We ran r²SCAN+rVV10 on the reaction Mo(NtBu)2(NMe2)2 → Mo(NtBu)2(NMe2)* + NMe2* (Mo(NtBu)2(NMe2)2 = bis(tert-butylimido)bis(dimethylamido)molybdenum) on model ruthenium native oxide, disordered RuO$_{2}$ on Ru(0001), OH density 3.8 per nm² (A = 1.57 nm² per cell) (remark: this method missed its lab check on barriers; one patch of a glass that a learned potential made) and found that its E$_{TS}$ − E(separated reactants) is -1.71 eV.
We ran rev-vdW-DF2//r²SCAN+rVV10 on the reaction C8H20NSi* + H2O → SiMe2(nBu)(NMe2) + OH* at a full inhibitor layer of butyl(dimethylamino)dimethylsilane (bound by SiMe2(nBu)(NMe2) → SiC8H20N* + ½ H2; 2.0 per nm²) on W(110) (clean surface) (A = 1.48 nm² per cell) (remark: r2SCAN+rVV10 missed its lab check on layers' densities and losses) and found that its ΔE, separated reactants → adsorbed products is -0.80 eV, its reaction energy from the separated reactants to the separated products is 0.17 eV and its byproduct desorption energy, E$_{des}$ is 0.98 eV.
When the reaction Ru(tmm)(CO)3 → Ru(tmm)(CO)2* + CO (Ru(tmm)(CO)3 = tricarbonyl(trimethylenemethane)ruthenium) on β-Si$_{3}$N$_{4}$(0001) slab with coverages of 6.0 nm⁻² for Si-H and 6.0 nm⁻² for NH (10 Pa gas pressure, 1.50 nm² cell) is calculated with transition-state theory on optB88-vdW//r²SCAN+rVV10 (remark: r2SCAN+rVV10 missed its lab check on sticking probabilities; from a constrained structure, not a true saddle; with estimated vibrations), the log10 of net reaction events per site per second at 150 °C, disregarding competing reactions is -14.0, the log10 of net reaction events per site per second at 250 °C, disregarding competing reactions is -11.6, the log10 of net reaction events per site per second at 350 °C, disregarding competing reactions is -10.0 and the log10 of net reaction events per site per second at 450 °C, disregarding competing reactions is -8.8.
We ran r²SCAN+rVV10 on the reaction Mn(EtCp)2 → C14H17Mn* + H* (by C-H scission; Mn(EtCp)2 = bis(ethylcyclopentadienyl)manganese) on Cu(111) (clean surface) (A = 0.88 nm² per cell) (remark: crowded by its periodic images) and found that its d$_{TS}$(C–H) of the bond cleaved in the reaction is 1.63 angstrom and its lower bound on the imaginary frequency along the reaction coordinate at the transition state is 386 cm^-1.
We ran optB88-vdW//r²SCAN+rVV10 on the reaction MoCl5 → MoCl4* + Cl* at a full inhibitor layer of methanesulfonic acid (bound by MeSO3H → CH3SO3* + ½ H2; 5.6 per nm²) on bare TiN(100) (1.78 nm² cell) (remark: not checked against measurements; from a constrained structure, not a true saddle; the adsorbed precursor is ionized, so this holds only at about one per cell) and found that its activation energy from the adsorbed state is 4.44 eV.
We ran transition-state theory on optB88-vdW//r²SCAN+rVV10 (no better than guessing on published processes) on the initial uptake of Si(NCO)4 with no inhibitor on uncovered Cu(111) vs. NH$_{2}$/NH-terminated amorphous Si$_{3}$N$_{4}$ (4.3 and 4.3 per nm² respectively) (P$_{prec}$ = 10 Pa) (remark: r2SCAN+rVV10 missed its lab check on sticking probabilities; first steps on ideal surfaces, not a film's selectivity; one patch of a glass that a learned potential made; the limits are for a further step that takes 1 s or no time; the slab has a lower form; this approach missed its lab check on selectivity; uptake on Cu(111) may be too high) and found that its lower bound on the base-10 logarithm of the uptake rate on Cu(111) relative to Si$_{3}$N$_{4}$ at 250 °C is -10.6, its lower bound on the base-10 logarithm of the uptake rate on Cu(111) relative to Si$_{3}$N$_{4}$ at 350 °C is -10.5, its upper limit of log10(R_Cu(111)/R_Si$_{3}$N$_{4}$) for uptake at 250 °C is -8.2 and its upper limit of log10(R_Cu(111)/R_Si$_{3}$N$_{4}$) for uptake at 350 °C is -6.5.
We ran transition-state theory on rev-vdW-DF2//r²SCAN+rVV10 on the reaction [C6H6N]* + MoCl5 → Cl* + [C6H6N]MoCl4 at a full inhibitor layer of aniline (bound by aniline → C6H6N* + H*; 3.6 per nm²), less one molecule per cell, on CoSi$_{2}$(111) (bare, Si-Co-Si termination) (10 Pa gas pressure, 1.10 nm² cell) (remark: not checked against measurements; from a constrained structure, not a true saddle; with estimated vibrations) and found that its Arrhenius activation energy of the surface reaction starting from the adsorbed state at 400 °C is 0.28 eV, its log10 of the first-order rate constant for reaction of the adsorbed species, in s⁻¹, at 400 °C is 11.1 and its log10 of the reactive sticking probability at 400 °C is 0.0.
When tetrakis(dimethylamido)hafnium adsorbed on a full inhibitor layer of 1-hexyne (bound by BuCCH + OH* → C6H9* + H2O; 5.0 per nm²), less one molecule per cell, on non-crystalline HfO$_{2}$ with 6.7 surface OH groups per square nanometer (A = 1.19 nm² per cell) is calculated with transition-state theory on HSE06-D3(BJ)//r²SCAN+rVV10 (remark: not checked against measurements; one patch of a glass that a learned potential made; with estimated vibrations), the Arrhenius E$_{a}$ for molecular desorption at 250 °C is 0.72 eV, the base-10 logarithm of the rate constant for desorption of the intact molecule in s⁻¹ at 150 °C is 10.5 and the base-10 logarithm of the rate constant for desorption of the intact molecule in s⁻¹ at 250 °C is 12.2.